{"formula": "amorphous SiO₂ film surface with an areal OH density of 4.1/nm²", "case": "reaction OH* + CF3C2H4SH → C3H4F3S* + H2O, 1.45 nm² periodic slab, gas held at 10 Pa", "xc": "transition-state theory on HSE06-D3(BJ)//r2SCAN+rVV10", "remark": "r2SCAN+rVV10 missed its lab check on sticking probabilities; an unconfirmed saddle; one patch of a glass that a learned potential made; the slab has a lower form; with estimated vibrations", "Arrhenius activation energy referenced to the adsorbed state at 250 °C [eV]": 1.40, "log10 of the surface reaction rate constant relative to the adsorbed state, k in s⁻¹, T = 250 °C": -1.5, "log10 of the back-reaction rate constant in s⁻¹ at 250 °C": 9.3, "log10 of the reactive sticking coefficient at 250 °C": -12.6}
{"formula": "amorphous Al2O3 with 7.2 OH per nm²", "case": "reaction O-H* + MoCl5 → O-MoCl4* + HCl at a full inhibitor layer of acetylacetone (enol) (bound by Hacac + OH* → C5H7O2* + H2O; 3.6 per nm²), less one molecule per cell,, 1.11 nm² cell, gas at 10 Pa", "xc": "transition-state theory on HSE06-D3(BJ)//r2SCAN+rVV10", "remark": "not checked against measurements; from a constrained structure, not a true saddle; one patch of a glass that a learned potential made; the slab has a lower form; the top may be a constrained point on the way into the layer; with estimated vibrations", "Arrhenius activation energy referenced to the adsorbed state at 400 °C [eV]": 0.39, "log10 of the surface reaction rate constant relative to the adsorbed state, k in s⁻¹, T = 400 °C": 7.4, "log10 of the reactive sticking coefficient at 400 °C": -4.7}
{"formula": "amorphous Si₃N₄ with 4.3×10¹⁴ cm⁻² NH₂ and 4.3×10¹⁴ cm⁻² NH", "case": "reaction N-H* + Ru(EtCp)2 → N-Ru(EtCp)* + EtCpH (Ru(EtCp)2 = bis(ethylcyclopentadienyl)ruthenium) at a full inhibitor layer of butylamine (bound by BuNH2 → C4H11N*; 1.7 per nm²), 1.16 nm² periodic slab, gas held at 10 Pa", "xc": "transition-state theory on rev-vdW-DF2//r2SCAN+rVV10", "remark": "not checked against measurements; an unconfirmed saddle; its edge-sharing tetrahedra may be unusually reactive; one patch of a glass that a learned potential made; the slab has a lower form; with estimated vibrations", "Arrhenius activation energy referenced to the adsorbed state at 250 °C [eV]": 2.31, "log10 of the surface reaction rate constant relative to the adsorbed state, k in s⁻¹, T = 250 °C": -9.3, "log10 of the back-reaction rate constant in s⁻¹ at 250 °C": 9.2, "log10 of the reactive sticking coefficient at 250 °C": -19.4}
{"formula": "clean Ru(0001) surface", "case": "reaction Ru(tmm)(CO)3 → Ru(tmm)(CO)2* + CO* (Ru(tmm)(CO)3 = tricarbonyl(trimethylenemethane)ruthenium) at a full inhibitor layer of benzenethiol (bound by PhSH → C6H5* + S* + ½ H2; 1.9 per nm²), 1.57 nm² periodic slab, gas held at 10 Pa", "xc": "transition-state theory on optB88-vdW//r2SCAN+rVV10", "remark": "not checked against measurements; from a constrained structure, not a true saddle; the inhibitors move aside, over an unknown barrier; the top may be a constrained point on the way into the layer; with estimated vibrations", "Arrhenius activation energy referenced to the adsorbed state at 250 °C [eV]": 0.90, "log10 of the surface reaction rate constant relative to the adsorbed state, k in s⁻¹, T = 250 °C": 4.2, "log10 of the back-reaction rate constant in s⁻¹ at 250 °C": -3.2, "log10 of the reactive sticking coefficient at 250 °C": -7.6}
{"formula": "bare W(110)", "case": "reaction Mo(CO)6 → Mo(CO)6* (between the inhibitors) at a full inhibitor layer of bis(dimethylamino)dimethylsilane (bound by SiMe2(NMe2)2 → SiC4H12N* + C2H6N*; 1.3 per nm²), 1.48 nm² cell, gas at 10 Pa", "xc": "transition-state theory on optB88-vdW//r2SCAN+rVV10", "remark": "not checked against measurements; from a constrained structure, not a true saddle; the inhibitors move aside, over an unknown barrier; the top may be a constrained point on the way into the layer; with estimated vibrations", "Arrhenius activation energy referenced to the adsorbed state at 250 °C [eV]": 0.49, "log10 of the surface reaction rate constant relative to the adsorbed state, k in s⁻¹, T = 250 °C": 5.6, "log10 of the back-reaction rate constant in s⁻¹ at 250 °C": -10.4, "log10 of the reactive sticking coefficient at 250 °C": -6.6}